With r2SCAN+SOC, we obtain for tetragonal AgCu₅Zn₄ [P4/mmm] a density of states within about 0.2 eV of the Fermi level of 0.254 states/eV per atom.
Calculations on the (0 0 1) face of orthorhombic RuIr [Pmma] (t_film = 9.4 Å) with HSE06 yield a density of states within about 0.2 eV of the Fermi level of 1.129 states/eV per atom.
Calculations on the (1 0 0) face of orthorhombic RhPt₂B [Pmmn] (t_film = 8.3 Å) with r2SCAN+SOC (remark: doubtful: the cells may differ in a second way, such as a distortion that only some of them made, so their differences needn't come from the stated change) yield a density of states within about 0.2 eV of the Fermi level of 0.738 states/eV per atom.
Calculations on a (100) film of NbPd (about 9 Å thick (on the ordered crystal's own axes), with Ta for the outermost Nb) with HSE06 yield a density of states within about 0.2 eV of the Fermi level of 0.758 states/eV per atom.
Calculations on the (1 1 0) face of rock-salt gallium(II) telluride (t_film = 10.2 Å) with HSE06 yield a density of states within about 0.2 eV of the Fermi level of 0.340 states/eV per atom.
With r2SCAN+SOC, we obtain for the (1 0 0) face of tetragonal BaIrRhP₂ [I-4m2] (t_film = 5.9 Å) a density of states within about 0.2 eV of the Fermi level of 0.508 states/eV per atom.
With rev-vdW-DF2, we obtain for the (100) surface of Rh2InSn [I4/mmm] (6.5 Å film) a density of states within about 0.2 eV of the Fermi level of 0.707 states/eV per atom.
Calculations on the (100) surface of LuAg4 [I4/m] (9.9 Å film) with r2SCAN+SOC yield a density of states within about 0.2 eV of the Fermi level of 0.443 states/eV per atom.
With MS-B86bl, we obtain for Nb5W3 [P4/mmm] a density of states within about 0.2 eV of the Fermi level of 0.851 states/eV per atom.
With r²SCAN, we obtain for the (1 0 0) face of monoclinic Ca₂Rh₂Sb [C2/c] (t_film = 14.4 Å) a density of states within about 0.2 eV of the Fermi level of 0.368 states/eV per atom.
With HSE06, we obtain for the (1 0 0) face of orthorhombic CaPtAl [Pnma] (t_film = 7.1 Å) a density of states within about 0.2 eV of the Fermi level of 0.573 states/eV per atom.
Calculations on the (100) surface of YbNi2B2C [I4/mmm] (5.2 Å film) with MS0 yield a density of states within about 0.2 eV of the Fermi level of 0.338 states/eV per atom.